{"compound": "InP", "space_group": "F-43m", "system": "S substituting for P at the In core of the Lomer edge dislocation, Burgers vector 1/2⟨110⟩, line along ⟨110⟩, glide plane (001), core structure: 5/7 ring, one defect per 16.7 Å of line", "method": "r²SCAN", "remark": "the crystal between the cell's cores is strongly sheared", "dNN(S), bulk, q = +1 [Å]": 2.65, "Löwdin partial charge of S in the bulk for the +1 charge state [e]": -0.28}